DFT results

CaAl<sub>2</sub>O<sub>4</sub> (No. 14), T/K = 600 / DFT (r2SCAN) / κ<sub>L</sub> ∥ a (within one 100 nm grain) 1.7 W/mK / b-axis κ<sub>ph</sub> within one 100 nm crystallite 1.9 W/mK / κ<sub>L</sub> along c in a single 100 nm grain 2.0 W/mK
BaSr<sub>2</sub>Ge<sub>3</sub>O<sub>9</sub> (No. 2), T/K = 300 / DFT (r2SCAN) / κ<sub>L</sub> ∥ a (within one 100 nm grain) 1.2 W/mK / b-axis κ<sub>ph</sub> within one 100 nm crystallite 1.2 W/mK / κ<sub>L</sub> along c in a single 100 nm grain 1.3 W/mK
MgMnSi2O6 (C2/c), at 600 K / r²SCAN+U / κ<sub>L</sub> ∥ a (within one 100 nm grain) 2.1 W/mK / b-axis κ<sub>ph</sub> within one 100 nm crystallite 1.7 W/mK / κ<sub>L</sub> along c in a single 100 nm grain 3.7 W/mK
Al3AsSe3 (Cm), at 300 K / r²SCAN+rVV10 / κ<sub>L</sub> ∥ a (within one 100 nm grain) 4.3 W/mK / b-axis κ<sub>ph</sub> within one 100 nm crystallite 10 W/mK / κ<sub>L</sub> along c in a single 100 nm grain 4.3 W/mK
layered α-LiAlO<sub>2</sub>, T/K = 300 / DFT (r2SCAN) / κ<sub>L</sub> ∥ a (within one 100 nm grain) 24 W/mK / b-axis κ<sub>ph</sub> within one 100 nm crystallite 24 W/mK / κ<sub>L</sub> along c in a single 100 nm grain 7.7 W/mK
CaSnB<sub>2</sub>S<sub>6</sub> (No. 148), T/K = 600 / DFT (r2SCAN) / κ<sub>L</sub> ∥ a (within one 100 nm grain) 1.2 W/mK / b-axis κ<sub>ph</sub> within one 100 nm crystallite 1.2 W/mK / κ<sub>L</sub> along c in a single 100 nm grain 0.84 W/mK
BaPtRuO<sub>6</sub> (No. 149), T/K = 300 / DFT (r2SCAN) (remark: metallic, and in good metals electrons carry most of the heat; the lattice part leaves out scattering by electrons, so may be too high) / κ<sub>L</sub> ∥ a (within one 100 nm grain) 4.9 W/mK / b-axis κ<sub>ph</sub> within one 100 nm crystallite 4.9 W/mK / κ<sub>L</sub> along c in a single 100 nm grain 1.9 W/mK
BaCaSi (No. 62), T/K = 600 / DFT (r2SCAN) / κ<sub>L</sub> ∥ a (within one 100 nm grain) 0.70 W/mK / b-axis κ<sub>ph</sub> within one 100 nm crystallite 0.90 W/mK / κ<sub>L</sub> along c in a single 100 nm grain 0.81 W/mK